| Formula | Space group | Case | Theory | Remark | Quadrupole interaction constant eQV_zz/h for ⁹Be [MHz] |
|---|---|---|---|---|---|
| 4H-SiC | P6₃mc, #186 | scandium–beryllium complex (Sc_Si–Be_Si), 4H polytype, charge 0, spin 1/2, on the quasi-cubic site of Si and the quasi-cubic site of Si, about C1 symmetry, nucleus: Be with 4 C at 1.76 to 1.91 Å, part of the defect, 1.91 Å from the atom with the most spin | PBEsol on HSE06 geometries | the sign means little, as η is near 1 | 1.35 |